rhombohedral CdCr₂VO₆ (R3, rhombohedral) (R3 atomic arrangement with 100% mixed pairs) was studied in r²SCAN (remark: doubtful: the run may have ended in a false, metastable or unconverged electronic or spin state), where its density of states within about 0.4 eV of the Fermi level equals 0.277 states/eV per atom.